First-principles data

Mn2Pd5Au5 in C2/m by r²SCAN => volume 15.9 Å³ per atom
Na2ThAs2 in P-3m1 by r2SCAN+rVV10 => volume 26.1 Å³ per atom
Tl2Sr3O6 in Pbam by r²SCAN => volume 16.0 Å³ per atom
Mg2PtSi2 in P4/mbm by r²SCAN => volume 16.7 Å³ per atom